{"formula": "YAG (Al5Y3O12)", "sg": "Ia-3d", "case": "temperature: 600", "xc": "Boltzmann equation in PET-MAD, on a structure that the potential relaxed and DFT didn't", "mean phonon thermal conductivity κph at 600 K from the Peierls-Boltzmann equation with a learned interatomic potential [W/(m K)]": 5.19, "phonon thermal conductivity in the direction of highest conductivity at 600 K from Boltzmann transport calculations with an ML potential [W/(m K)]": 5.19, "phonon thermal conductivity κph in the direction where it is lowest, from the Boltzmann equation with an ML potential at 600 K [W/(m K)]": 5.19, "lattice thermal conductivity anisotropy ratio κ_max/κ_min at 600 K (BTE, machine-learned potential)": 1.00, "orientation-averaged phonon thermal conductivity at 600 K excluding phonon-isotope scattering (BTE with MLIP force constants) [W/(m K)]": 5.19, "mean frequency-normalised phonon linewidth at 600 K from MLIP-based Boltzmann transport [%]": 2.76}
{"formula": "MoCuO2", "sg": "R-3m", "xc": "DFT-r2SCAN", "density [g/cm³]": 7.41, "E_hull (compound itself excluded from the hull) [meV per atom]": 270, "cohesion energy [eV atom⁻¹]": 5.11, "DOS at the Fermi level [per eV per atom]": 0.25}
{"formula": "HfAl10Tl8Cs2Ge9O40", "sg": "P-4", "xc": "DFT-HSE06", "static dielectric constant ε0": 11.9}
{"formula": "Ni2SbAs", "sg": "P-6m2", "xc": "DFT-r2SCAN", "density [g/cm³]": 8.33, "E_hull (compound itself excluded from the hull) [meV per atom]": 36, "cohesion energy [eV atom⁻¹]": 3.92, "DOS at the Fermi level [per eV per atom]": 0.43}